Calculated properties

We ran r2SCAN+rVV10 on a single Cu adatom on the Mo(110) surface whose outermost layer is one-quarter Ag (remark: the added element's arrangement is assumed) and found that its energy change on exchange with a surface atom is -0.598 eV.
We ran DFT-PBEsol on a single Co adatom on one layer of pseudomorphic Ni on Cu(100) (remark: the added element's arrangement is assumed) and found that its energy change on exchange with a surface atom is 0.166 eV.